Si, v_Si–Te_Si, charge -1, spin 1/2, about Cs symmetry, nucleus: Si with 4 Si at 2.36 to 2.41 Å, 2.41 Å from the atom with the most spin, mean of 2 alike
functional: r2SCAN on HSE06 geometries
remark: the isotropic part lacks core polarization
²⁹Si Fermi contact term: -41.7 MHz
²⁹Si anisotropic hyperfine parameter b (with A∥ = a + 2b): -5.38 MHz